cyclo[C(CH2CH3)CH2CH2CHCHCH] adsorbed on Ru(0001) / detailed balance with unit sticking on optB88-vdW//rev-vdW-DF2 (remark: the same calculation in rev-vdW-DF2 missed its lab check on binding energies) / log10 of the desorption rate constant in s⁻¹ at 200 °C -6.6 / log10 of the desorption rate constant in s⁻¹ at 300 °C -2.2 / log10 of the desorption rate constant in s⁻¹ at 400 °C 0.8
amorphous InGaZnO4, Ga atom (bonded to 4 O; 3.77 Å from the defect) at an O vacancy (charge +2; the missing O was bonded to 3 In and 1 Zn; nearest metals In at 2.2 Å, In at 2.4 Å, Zn at 2.5 Å, In at 2.5 Å and Zn at 3.1 Å) / DFT (r2SCAN) (remark: not checked against measurements; a learned potential made the glass; without the cell's charged background, about 0.2 eV higher per unit of positive charge; with the core hole its sign may differ) / initial-state Ga 1s core-level binding energy shift relative to the Ga average in the defect-free film 0.44 eV / ΔEB(Ga 1s, initial state) with respect to the same site in the defect-free cell 0.35 eV
gas-phase reaction GeMe2(NH2)2 → GeMe2(NH2) + NH2 / a collision-limit estimate on ωB97M(2)//PBE0-D3(BJ) (remark: not checked against measurements) / common logarithm of an upper bound on the high-pressure-limit rate constant in s⁻¹ at 200 °C -22.4 / common logarithm of an upper bound on the high-pressure-limit rate constant in s⁻¹ at 300 °C -15.2 / common logarithm of an upper bound on the high-pressure-limit rate constant in s⁻¹ at 400 °C -10.2
a-Al2O3 with a surface OH coverage of 7.2 per nm², bis(cyclopentadienyl)ruthenium adsorbed, slab cell with a surface area of 1.11 nm² / transition-state theory on rev-vdW-DF2//r2SCAN+rVV10 (remark: not checked against measurements; one patch of a glass that a learned potential made; the slab has a lower form) / Arrhenius Ea for molecular desorption at 250 °C 0.66 eV / base-10 logarithm of the rate constant for desorption of the intact molecule in s⁻¹ at 150 °C 8.5 / base-10 logarithm of the rate constant for desorption of the intact molecule in s⁻¹ at 250 °C 10.0 / base-10 logarithm of the rate constant for desorption of the intact molecule in s⁻¹ at 350 °C 11.0 / base-10 logarithm of the rate constant for desorption of the intact molecule in s⁻¹ at 450 °C 11.7
amorphous In-Ga-Zn oxide (In:Ga:Zn = 1:4:1), O atom (bonded to 1 In and 3 Ga; 2.82 Å from the defect) at an O vacancy holding two H (charge 0; as two H on metals; the missing O was bonded to 1 In and 2 Ga; nearest metals Ga at 2.1 Å, Ga at 2.4 Å, In at 2.5 Å, Ga at 2.9 Å and Ga at 3.3 Å) / HSE06 on r2SCAN geometries (remark: such values missed their lab check; a learned potential made the glass; the sign means little, as η is near 1) / electric quadrupole coupling constant C_Q of the O-17 nucleus 2.61 MHz
removal of one chlorine atom from an isolated SiOCl2 molecule to leave SiOCl / ωB97M-V//ωB97X-D3(BJ) (remark: not checked against measurements) / ΔE_diss(0 K) 4.35 eV
CF2 adsorbed on amorphous SiO2 with 4.1 F per nm², coverage 0.69 per nm², reacted: its C on 1 O and 1 Si, inserted into a surface bond, and in the surface 1 Si-O bond opened / RPBE-D3//r2SCAN+rVV10 (remark: not checked against measurements; one small patch, and a learned potential made the glass; the surface is metastable, as it has a lower form; other products may be lower) / reactive adsorption energy relative to the gas-phase molecule (negative = exothermic) -1.30 eV
2H-MoSe2 (space group P63/mmc) with P replacing 2.08% of the Se atoms (6.7×10²⁰ cm⁻³), bulk layered host at its undoped r2SCAN+rVV10 lattice constants, regularly spaced neutral dopants, without spin-orbit effects / r2SCAN on r2SCAN+rVV10 geometries (remark: the same calculation in HSE06 missed its lab check) / optical hole mass with EF shifted rigidly in the undoped host bands to give the same hole count 1.00 m_0 / unscreened plasma frequency ħω_p (rigid-band model of the undoped host, same hole density) 0.963 eV
adsorbed SiBr2I2 on Si-terminated tetragonal MoSi2(112) / r2SCAN+rVV10//rev-vdW-DF2 (remark: the same calculation in rev-vdW-DF2 missed its lab check; an adsorbate has partly split) / energy of adsorption (negative = exothermic) -1.74 eV / ΔEf [HBr(g)/SiH4(g)/HI(g)/H2(g) reference] -4.67 eV
gas-phase DEA pathway of Mg(O2CH)2 with Mg(O2CH)⁻ as the ionic fragment and O2CH as the neutral fragment / B2GP-PLYP-D3(BJ)//ωB97X-D3(BJ) (remark: not checked against measurements) / thermodynamic energy threshold E_thr at 0 K 4.80 eV
bare tungsten(110), reaction Ta(NMe2)5 → Ta(NMe2)4* + NMe2* (Ta(NMe2)5 = pentakis(dimethylamido)tantalum) at a full inhibitor layer of acetylacetone (enol) (bound by Hacac → C5H7O2* + ½ H2; 2.7 per nm²), slab cell with a surface area of 1.48 nm² / rev-vdW-DF2//r2SCAN+rVV10 (remark: not checked against measurements; from a constrained structure, not a true saddle) / ETS − E(separated reactants) 4.52 eV / energy barrier with respect to the adsorbed state 5.18 eV / ETS(inhibited) − ETS(uninhibited), each at its best site 6.55 eV
gaseous NbF5(OH2), name: aquapentafluoroniobium / binary-encounter-Bethe (BEB) theory on Hartree-Fock orbitals with an ωB97M-V threshold (remark: not checked against measurements; its ionization threshold is unsure; Hartree-Fock's electronic state may differ from DFT's) / peak value of the total electron ionisation cross-section Q_ion 9.83 Å² / electron energy E_max at peak ionization cross section 122 eV
polar orthorhombic (Pca21) ZrO2 with Ca on 3.12% of the cation sites and compensating vacancies on 1.56% of the O sites, (001) film at +2% biaxial strain, one quasi-random Zr31CaO63 cell, single domain, axis 1 the long one and 3 along the polarization as counted from fluorite / DFT (LDA) (remark: not checked against measurements) / e33 -2.15 C m⁻² / e31 -1.91 C m⁻² / e32 -1.85 C m⁻² / e15 -0.38 C m⁻² / e24 0.59 C m⁻²
the Σ9 (221) twin boundary in B20 CoSi / DFT (PBEsol) (remark: not checked against measurements) / ideal work of separation 4.30 J/m2
gaseous MnBr(CO)3, name: bromotricarbonylmanganese / ωB97M-V without VV10//ωB97X-D3(BJ) / total dipole moment 1.73 D
a-Ga-Zn-O (cation ratio Ga:Zn = 1:5), Zn atom (neighbours O at 1.93, 2.06 and 2.10 Å; nearest metal Zn at 2.90 Å; 1.84 Å from the defect) with the most spin in its sphere at an O vacancy (charge +1; the missing O was bonded to 4 Zn; nearest metals Zn at 1.8 Å, Zn at 2.3 Å, Zn at 2.5 Å, Zn at 2.7 Å and Zn at 3.1 Å) / HSE06 on r2SCAN geometries (remark: not checked against measurements; a learned potential made the glass; it may ionize in a larger cell; the isotropic part lacks core polarization; this form is never the stable one in HSE06) / ⁶⁷Zn isotropic hyperfine parameter A_iso 547 MHz / ⁶⁷Zn HFC tensor principal value of least magnitude 537 MHz / intermediate-magnitude ⁶⁷Zn A-tensor principal component 537 MHz / principal ⁶⁷Zn hyperfine coupling constant of largest magnitude 566 MHz
the gas-phase reaction TaEtF4 → TaHF4 + C2H4 / r2SCAN-D4//PBE0-D3(BJ) (remark: not checked against measurements) / enthalpy of reaction at 298 K 149.7 kJ mol⁻¹
gaseous Sr(guan)2, guan: N,N'-diisopropyl-2-dimethylamidoguanidinato / PBE0-D3(BJ) / permanent dipole moment 0.35 D / HOMO level -5.29 eV / computed frontier orbital energy gap 4.89 eV / ZPE 1514.5 kJ mol⁻¹ / standard entropy S° at 298 K 844 J/(mol K) / harmonic IR peak position of the most intense band 1532 cm-1
EtCp* + O* → cyclo[C(CH2CH2)CHCHCHCH]* + OH* on Mo(110) / harmonic transition-state theory on optB88-vdW//rev-vdW-DF2 (remark: the same calculation in rev-vdW-DF2 missed its lab check on barriers) / log₁₀(k1/s⁻¹), forward step, per site with θ = 1 for each adsorbed reactant, T = 200 °C -1.5 / log₁₀(k1/s⁻¹), forward step, per site with θ = 1 for each adsorbed reactant, T = 300 °C 0.9 / log₁₀(k1/s⁻¹), forward step, per site with θ = 1 for each adsorbed reactant, T = 400 °C 2.5 / lg(k_rev/s⁻¹) at 300 °C, site-normalised, unit coverages 7.2
a free-standing (112) film of 6 cation layers cut from anatase (I41/amd) TiO2, with 4 H2O taken up on each face per 29 Å² cell / one-shot HSE06 on r2SCAN+rVV10 orbitals and geometries (remark: not checked against measurements; some molecules are loosely bound and turn easily; sensitive to the arrangement of H; one-shot gaps come out too wide in this compound; the k-mesh can miss a band edge) / average electron affinity (EA) of the top and bottom surfaces 3.70 eV / computed Eg (counting any surface states) 4.30 eV
reaction AlCpCl* → AlCl* + (Cp)* on Al-terminated γ-TiAl(110) / rev-vdW-DF2 (remark: the saddle has no imaginary mode on a rigid slab) / Al–C distance in the transition state, breaking bond 2.60 Å / net Bader charge of the adsorbate at the transition state -0.89 e / zero-point energy correction to the forward activation energy -0.02 eV
amorphous Ta2O5 with 4.7 OH per nm², reaction O-H* + Mo(NtBu)2(NMe2)2 → O-Mo(NtBu)(NHtBu)(NMe2)2* (Mo(NtBu)2(NMe2)2 = bis(tert-butylimido)bis(dimethylamido)molybdenum), 1.27 nm² cell, gas at 10 Pa / transition-state theory on HSE06-D3(BJ)//r2SCAN+rVV10 (remark: r2SCAN+rVV10 missed its lab check on sticking probabilities; a lower, reacted state exists; crowded by its periodic images; one patch of a glass that a learned potential made; the slab has a lower form; with estimated vibrations) / log10 k_fwd (k_fwd in s⁻¹, adsorbed reactant) at 250 °C 6.4
Cu2Al3 (P-3m1, no. 164), substitutional Cu on the Al sublattice paired with a single Al vacancy / DFT (PBEsol) (remark: the same calculation in r2SCAN missed its lab check on diffusion in compounds; its lowest form is Cu vacancy plus 2 × Cu on Al's site; a lower path may exist) / activation energy for migration within the ab plane 1.24 eV / activation enthalpy of diffusion perpendicular to c, ΔHf + ΔHm, at stoichiometry and 300 °C 1.48 eV / diffusion barrier within the basal plane with the lowest metastable state along the pathway as the energy zero 0.61 eV / energy of the saddle point for in-plane (basal) diffusion above the unreconstructed defect configuration 0.73 eV / migration energy Em (∥ c) 1.24 eV / defect formation energy plus migration barrier along the c axis, stoichiometric crystal at 300 °C 1.48 eV
interstitial C at the Σ3 (111)[1-10] symmetric tilt grain boundary in fluorite NiSi2, one solute atom per 0.88 nm² / DFT (PBEsol) (remark: not checked against measurements) / ground-state-site segregation energy from an interstitial site in bulk NiSi2 (negative if energetically favourable) -1.17 eV